Simulation summary

At the ωB97M-V/C-PCM//B3LYP-D4 level, the aqueous Si(OH)3-N(CH3)SiH3 + F⁻ reaction (Si–N cleavage, SiCN cluster model) (3 further explicit waters, etchant at 1 mol/L, associative path) (remark: this method missed its lab check; ωB97M-V's Si-N barriers are far below those from measured etch rates) shows a largest free energy barrier at 25 °C measured from the reactants or any preceding minimum of 56.6 kJ mol⁻¹ and a log10 of the per-bond transition state theory rate in s⁻¹ at 25 °C in 1 M etchant of 2.9.
At the HSE06-D3(BJ)//r2SCAN+rVV10 level, the etch step *AsH2 + *AsH → *As + AsH3(g) (AsH3 forming from AsH2 and a neighbouring AsH; once the site has reacted with 3 HBr) on clean GaAs(110) surface (1.35 nm² cell) (remark: not checked against measurements; other bonds change too; the initial surface may have a lower form) shows a reaction energy (to the separated products, at the best site found) of 1.14 eV.
According to PBEsol on HSE06 geometries, Pt on Ti's site in rutile TiO2 (P42/mnm) (charge +1, spin 1/2, about C1 symmetry, nucleus: Pt with 6 O at 1.90 to 1.99 Å, part of the defect, 1.9 Å from the atom with the most spin) (remark: transition-metal guests' couplings missed their lab check; much of the isotropic part may be the PAW potential's error; the orbital term is left out, and may be large) has an isotropic ¹⁹⁵Pt hyperfine coupling constant A_iso of -460 MHz.
According to optB88-vdW//rev-vdW-DF2, atomic H adsorbed on Ni/Si-terminated NiSi(111) precovered with 2.6 PF3 per nm² (1.16 nm² cell) (remark: the same calculation in rev-vdW-DF2 missed its lab check on clean surfaces) has a formation energy relative to H2(g) of -0.76 eV and an E_ads − E_ads(clean surface), positive if weaker of -0.15 eV.
At the HISS level, the (V_N–B_Si) defect complex in β-trisilicon tetranitride (P63/m) (on the N site with 3 Si neighbours at a mean 1.73 Å, net spin 0 μB at charge 0 and 1 μB at charge -1) (remark: one charge is never the lowest (negative U); such barriers missed their lab check, and real ones can be far lower) shows a Marcus activation energy for electron capture by the defect in charge state 0 of 0.02 eV.
According to PBE0-D3(BJ)/SMD//B3LYP-D4 with no outer waters, the aqueous conversion of [Bi(C10H12N2O8)(H2O)2]⁻ (dodecahedral, singlet, ligand bound by 2 amine N and 4 carboxyl O) to [Bi(C10H12N2O8)]⁻ (octahedral, singlet, ligand bound by 2 amine N and 4 carboxyl O) (balanced by liquid water; ligand, in any protonation state: ethylenediaminetetraacetate) (remark: not checked against measurements) has a standard-state Gibbs free energy change (25 °C) of -17.7 kJ mol⁻¹.
According to r2SCAN+rVV10, Ca-substituted wurtzite Zn0.67Mg0.33O (16.7% cation-site substitution) (stress-free, one quasi-random Zn24Mg16Ca8O48 cell, single domain) (remark: not checked against measurements) has an e33 of 1.83 C/m2, an e31 of -0.64 C/m2, an e15 of -0.43 C/m2 and an effective piezoelectric stress coefficient e31,f of a clamped film of -2.06 C/m2.
According to r2SCAN, an In atom (bonded to 5 O; 3.11 Å from the defect) at an O vacancy holding one H (charge +1; as H on metal; the missing O was bonded to 3 In; nearest metals In at 1.9 Å, In at 2.1 Å, In at 2.3 Å, In at 3.1 Å and Ga at 3.3 Å) in amorphous In-Ga-Zn-O (In:Ga:Zn = 2:1:1) (remark: such values missed their lab check, which had only other elements; a learned potential made the glass) has a ¹¹⁵In NQCC (C_Q) of -115 MHz and an EFG asymmetry parameter η of 0.71.
According to HSE06 on r2SCAN geometries, an O atom (bonded to 2 Ga and 2 Zn; to 2 Ga and 1 Zn without the defect; 3.39 Å from the defect) at an O vacancy holding one H (charge -1; as H on metal; the missing O was bonded to 2 Ga and 1 Zn; nearest metals Ga at 1.2 Å, Ga at 1.8 Å, Zn at 2.1 Å, Ga at 3.4 Å and Ga at 3.7 Å) in amorphous GaZnO_x (Ga/Zn = 1/1) (remark: such values missed their lab check; a learned potential made the glass; metals trap two of the electrons) has a ¹⁷O quadrupolar coupling constant C_Q of 3.23 MHz.
At the binary-encounter-Bethe (BEB) theory on G0W0 levels//ωB97X-D3(BJ) level, gaseous GeHEt3 (name: triethylgermane) (remark: not checked against measurements) shows a total cross section for ionization by electron impact at 10 eV of 0.0203 Å², a total cross section for ionization by electron impact at 12 eV of 0.760 Å², a total cross section for ionization by electron impact at 15 eV of 3.13 Å², a total cross section for ionization by electron impact at 20 eV of 8.51 Å², a total cross section for ionization by electron impact at 30 eV of 16.1 Å² and a total cross section for ionization by electron impact at 50 eV of 21.8 Å².
According to r2SCAN+rVV10, Ru(0001) + 4.0 I/nm² (adsorbed on the bare surface) (0.76 nm² cell) (remark: from a provisional projection) has an ICOHP_avg(I–Ru) for fcc-hollow I adatoms each bound to 3 Ru of -1.77 eV and an I–Ru bond order ⟨ICOBI⟩ for added I with 3-fold Ru coordination in an fcc hollow of 0.32.
According to HISS + one-dimensional multiphonon theory with HSE06 coupling, the (Si_Hf–Nb_Hf) defect complex in monoclinic hafnium(IV) oxide (net spin 1 μB at charge -2 and 2 μB at charge -3) (remark: may be a broken-symmetry spin state; the pair isn't bound at some charges; such values missed their lab check badly, and real capture can be far faster) has a direct multiphonon electron capture cross-section at 300 K, charge state -2 of 1.9e-19 cm².
According to PBEsol on r2SCAN geometries, amorphous SiOₓ (x = 1.75) containing one interstitial La atom (charge +1, mean over cells) (remark: not checked against measurements; the glass is a bond-switching model; a lower path may be missing) has an energy barrier to migrate 10 Å from the most stable site of 2.71 eV.
According to rev-vdW-DF2, the dissociation of adsorbed SiCl3I into adsorbed SiCl2I and Cl on Mo/Si-terminated tetragonal MoSi2(110) (remark: this method missed its lab check; the barrier may be too low, as DFT didn't follow the whole path) has an activation energy from the adsorbed reactant of 0.31 eV and a TS energy vs. gas-phase reactant of -1.99 eV.
According to HSE06, vanadium incorporated on the Si sublattice paired with Sc incorporated on the Si sublattice in 4H-carborundum (4H polytype, charge -1, spin 1/2, on the quasi-cubic site of Si and the quasi-cubic site of Si, about C1 symmetry, nucleus: Sc with 4 C at 2.10 to 2.14 Å, part of the defect, 3.09 Å from the atom with the most spin) has a net spin within the atom's Voronoi cell of -0.007 electrons, a s contribution to the site's PAW-sphere spin magnetisation of -0.001 electrons, a local p-channel spin population (PAW-sphere projection) of -0.002 electrons and a d-projected spin magnetization within the atom's PAW sphere of -0.008 electrons.
At the RPBE on r2SCAN geometries level, the recoil ejection of Ge from the surface of 2×1-reconstructed Si0.5Ge0.5(100) with one H on each dimer atom, modified by H-to-F replacement at 4.9 per nm² (kick along the outward normal to the Ge atom, which has 2 Ge-Si and 1 Ge-Ge bonds to the surface and lies 2.62 Å below the highest atom, 1.22 nm² cell at 0 K) (remark: not checked against measurements) shows a single-point removal energy of neutral Ge with no geometry optimization of 4.99 eV.
According to rev-vdW-DF2, CH2OH on PF3-precovered Mo(110) (3.6 PF3/nm²) (1.12 nm² cell) has a Bader charge on the adsorbate (net) of -0.41 e, a ΔΦ (after minus before adsorption) of -0.10 eV and a highest harmonic wavenumber of the adsorbate of 3532 cm^-1.
According to HSE06, interstitial H near the interfaces of HfO2 over SiO2 on Si(001) (1.4 Å into the amorphous SiO2 from interface 1, the upper (001) face of Si against SiO2, bonded to 2 Si at charge +1, bonded to 1 Si at charge -1) (remark: one site in one model; its rebonding leaves an atom further out short of a bond) has a net spin magnetic moment in charge state 0 of 1 Bohr magnetons, a shortest bond distance from the H atom, to a neighbouring Si, charge state 0 of 1.488 Å, an IAO charge of the H atom, charge state 0 of -0.16 e and a peak single-atom spin from Hirshfeld population analysis, on Si, in the 0 charge state of 0.50 Bohr magnetons.
At the r2SCAN level, layer-doped t-ZrO2 (P42/nmc, Al cation fraction 12.5%, adjacent cation planes parallel to the polar phase's ac plane filled in succession, charge compensated by vacancies on 3.12% of the O sublattice) (stress-free, Zr28Al4O62 cell) (remark: the same calculation in r2SCAN+rVV10 missed its lab check; the polar phase is strongly distorted) shows an energy relative to the polar orthorhombic Pca2_1 phase of -26.7 meV per formula unit.
According to PBEsol on HSE06 geometries, a C vacancy (charge -2; 6.9 Å into the 4H-SiC from the interface; nearest its centre are Si at 1.2 Å, Si at 1.8 Å and Si at 1.9 Å) in a stack of SiO2 on 4H-SiC(11-20) (remark: atoms' shifts narrowly missed their lab check; one small model of the interface) has a defect-induced Si 2p core-level binding-energy shift without final-state effects, for an individual atom 1.2 Å from the defect centre of -0.89 eV, a defect-induced Si 2p core-level binding-energy shift without final-state effects, for an individual atom 1.8 Å from the defect centre of -1.18 eV, an initial-state contribution to the defect-induced Si 2p binding-energy shift ΔEB, averaged over 2 atoms at a distance of 1.9 Å from the defect center of -1.28 eV, an initial-state C 1s BE shift due to the defect for the atom with the 3rd highest of 3 distinct values 3.0 Å from its center of -1.14 eV, an initial-state C 1s binding-energy shift caused by the defect, mean over 2 atoms 3.0 Å from the defect's centre, the 2nd highest in value of 3 sorts there of -0.99 eV and an initial-state C 1s binding-energy shift caused by the defect (mean over 3 atoms 3.0 Å from the defect's centre, the highest in value of 3 sorts there) of -0.50 eV.
According to r2SCAN+rVV10, the reaction N-GaMe2* + N2H4 → N-GaMe(NHNH2)* + CH4 (co-reactant's ligand exchange; following N-H* + GaMe3 → N-GaMe2* + CH4; the grafted Ga is bonded to one N and one NH2 of the surface) on GaN(10-10) with every surface Ga capped by one NH2 and every surface N by one H (0.99 nm² cell) (remark: this method missed its lab check on barriers) has an activation energy Ea measured from the adsorbed state of 1.96 eV, a transition-state energy relative to the separated reactants of 1.29 eV, a reverse activation energy relative to the adsorbed products of 2.31 eV and a maximum rise in energy from any state to a later one on the full reaction and desorption profile of 1.96 eV.
At the r2SCAN+rVV10 level, interfacial Cu in the Rh(111)/two-layer graphene coincidence supercell (one solute atom per 0.81 nm², matched at 13:16 surface cells, rotated by 13.9°, graphene strained by -1.6% and -1.6%) (remark: not checked against measurements; an idealized interface, with no sites tried inside the graphene; the host has moments that may be an artifact) shows a free-surface segregation energy from a substitutional site in bulk Rh (negative if bound) (solute on the graphene fracture surface) of 3.16 eV.
According to PBEsol on r2SCAN+rVV10 geometries, a free-standing ZrO2 slab (parent phase: polar orthorhombic Pca21, orientation: (001), cation layers: 6) (polar axis c, 1×2 cell, with 2 × (OH⁻ added on the positive face and H⁺ added on the negative face), doped with 1 N for O and 1 F for O per 53 Å² cell, dopants in the middle layers) (remark: not checked against measurements) has a solution energy of N taking up HF and NH3 and giving off H2O of 1.551 eV per N.
At the r2SCAN on PBEsol geometries level, amorphous Ta54N36O10 (melt-quenched) (remark: a learned potential made the glass) shows an electronic density of states at the Fermi energy of 0.34 states/(eV atom).